When the strontium copper phosphide SrCu4P2 in R-3m (element: Cu) is calculated with r²SCAN, the average screening-induced shift of the copper 2p3/2 level is 0.30 eV.